Calculated properties

r2SCAN run on Mg2ZnBN3 in P63/mmc finished: mass per unit volume = 3.27 g/cm^3, energy relative to competing phases = 12 meV per atom, E_coh per atom = 4.50 eV per atom
optB86b-vdW run on Li₂TaN₂F in Pmmn finished: mass per unit volume = 6.84 g/cm^3, energy relative to competing phases = 22 meV per atom